vacancy–substitutional complex V_S–Ta_W in a freestanding 2H-WS₂ sheet was studied in HSE06 hybrid DFT (remark: such sites, shapes and spins missed their lab check), where its μ_spin, net, at charge +1 equals 0.0 μ_B, its dNN(Ta–S), q = +1 equals 2.41 Å, its Bader charge of the Ta atom in charge state +1 equals 1.68 e, its μ_spin, net, at charge 0 equals 1 μ_B, its dNN(Ta–S), q = 0 equals 2.41 Å and its Bader charge of the Ta atom in charge state 0 equals 1.69 e.